DFT (r2SCAN) gives Sr₂PtH₆ (Cmce) a volume per atom of 12 A^3/atom.
DFT (r2SCAN) predicts that ordered ZnTe₀.₂₅Se₀.₇₅ (I4̄2m) has a volume per atom of 24 A^3/atom.
DFT (r2SCAN) gives Ti2MoCu (P4/mmm) a volume per atom of 15 A^3/atom.
r²SCAN+rVV10 gives AgVAs₂S₆ (P1) a volume per atom of 21 A^3/atom.
rev-vdW-DF2 gives BiSbTe₃ (R3m) a volume per atom of 34 A^3/atom.
r²SCAN+rVV10 predicts that Ti₂PSe₂ (R3̄m) has a volume per atom of 19 A^3/atom.
hybrid DFT (HSE06) predicts that Y3CoO6 (Cmc21) has a volume per atom of 13 A^3/atom.
DFT (r2SCAN) gives MnRu3Ge8 (P4/mmm) a volume per atom of 16 A^3/atom.
r²SCAN+U gives K₂VO₃ (Cmcm) a volume per atom of 15 A^3/atom.
DFT (r2SCAN) predicts that SrAlIO₆ (P312) has a volume per atom of 13 A^3/atom.
HSEsol predicts that Cu₅O₂(AsO₄)₂ (P1̄) has a volume per atom of 11 A^3/atom.
hybrid DFT (HSE06) gives Mn₂FeTaO₆ (R3) a volume per atom of 11 A^3/atom.
r²SCAN+rVV10 gives ordered BeTe₀.₅Se₀.₅ (I4̄2d) a volume per atom of 20 A^3/atom.
DFT (r2SCAN) predicts that CsY₂CuS₄ (Cmcm) has a volume per atom of 24 A^3/atom.
DFT (r2SCAN) predicts that LiAgF₂ (C2/m) has a volume per atom of 11 A^3/atom.
DFT (r2SCAN) gives Ruddlesden-Popper Sr₃Cr₂O₇ (I4/mmm) a volume per atom of 12 A^3/atom.